First-principles data

transition-state theory on optB88-vdW//r2SCAN+rVV10 (no better than guessing on published processes) gives the initial uptake of tricarbonyl(1,3-cyclohexadiene)ruthenium after the inhibitor butanal (100 Pa; a layer with a one-molecule gap in each cell wherever it stays) on bare Ru(0001) as against amorphous SiO2 with 4.1 × 10¹⁴ OH/cm² (P_prec = 10 Pa) (remark: r2SCAN+rVV10 missed its lab check on sticking probabilities; first steps on ideal surfaces, not a film's selectivity; one patch of a glass that a learned potential made; the limits are for a further step that takes 1 s or no time; the slab has a lower form; this approach missed its lab check on selectivity; uptake on Ru(0001) may be too high; uptake on SiO2 may be too low) a lower limit of the common logarithm of the Ru(0001)-to-SiO2 uptake-rate ratio at 150 °C of -5.5, a lower limit of the common logarithm of the Ru(0001)-to-SiO2 uptake-rate ratio at 250 °C of -4.7, a lower limit of the common logarithm of the Ru(0001)-to-SiO2 uptake-rate ratio at 350 °C of -4.0, a maximum log10 ratio of uptake rates, Ru(0001) over SiO2, at 150 °C (upper bound) of 3.0, a maximum log10 ratio of uptake rates, Ru(0001) over SiO2, at 250 °C (upper bound) of 3.8 and a maximum log10 ratio of uptake rates, Ru(0001) over SiO2, at 350 °C (upper bound) of 2.9.